Computed values

Crystal, Space group, Method, net spin moment [Bohr magnetons per atom]
orthorhombic Y2CoAs, "Amm2, #38", r2SCAN meta-GGA, 0.00
Gd2CuGa3, P3m1, r2SCAN meta-GGA, 0.00
monoclinic VNi2Pt2, "C2/c, #15", r2SCAN meta-GGA, 0.00
Ti2MoFe, Pmma, r2SCAN meta-GGA, 0.00
hexagonal Ti6NiTe2, "P-62m, #189", r2SCAN meta-GGA, 0.00
monoclinic NH5VSe2O7, "P2_1/m, #11", r2SCAN+U, 0.00
monoclinic BaY3Ir, "P2_1/m, #11", r2SCAN meta-GGA, 0.00
orthorhombic CsCuAlF6, "Pnma, #62", r2SCAN meta-GGA, 0.00
tetragonal La6CoNiSn2, "I4/mmm, #139", r2SCAN meta-GGA, 0.00
tetragonal CaCdUF8, "I-4m2, #119", r2SCAN+U, 0.18
Ti3CoAl3Ge2, P-62m, r2SCAN meta-GGA, 0.22
orthorhombic MnAgZn3, "Cmcm, #63", r2SCAN meta-GGA, 0.00
orthorhombic ZrCrSi2, "Pbam, #55", r2SCAN meta-GGA, 0.00
monoclinic AlCrTe4, "P2/m, #10", r2SCAN+rVV10, 0.00
monoclinic RbAgCo2Cl6, "C2/c, #15", r2SCAN+U+rVV10, 0.00
orthorhombic Cs2Cu2VTe4, "C222, #21", r2SCAN+rVV10, 0.11
monoclinic HfZr2Fe, "C2/m, #12", r2SCAN meta-GGA, 0.00
monoclinic Na3Cd2IrO6, "C2/m, #12", r2SCAN meta-GGA, 0.00
cubic La2AgGa, "Fm-3m, #225", r2SCAN meta-GGA, 0.07
C12H20N14Ni, P-1, r2SCAN+rVV10, 0.04
MnIn2Ti2S6, C2/m, r2SCAN meta-GGA, 0.45
monoclinic ZnFe2(AsO4)2(OH)2, "P2_1/c, #14", r2SCAN+U, 0.00
CoSb2F8, C2/m, r2SCAN+U+rVV10, 0.27
monoclinic Na5NpO4, "C2/m, #12", r2SCAN meta-GGA, 0.00
orthorhombic Ti2NbSn, "Ama2, #40", r2SCAN meta-GGA, 0.40
monoclinic CrMoO4Cl, "C2/m, #12", r2SCAN+U, 0.00
PuRuSb, P-62m, r2SCAN meta-GGA, 1.52
monoclinic Tl2PbV3F12, "C2/m, #12", r2SCAN+U, 0.17
Sc14ZrTi, Amm2, r2SCAN meta-GGA, 0.46
triclinic LiAg2PdCl6, "P1, #1", r2SCAN meta-GGA, 0.00
tetragonal CrSnIrO6, "P4_2nm, #102", r2SCAN+U, 0.11
orthorhombic ordered Zr0.5Ti0.5, "Pmc2_1, #26", r2SCAN meta-GGA, 0.00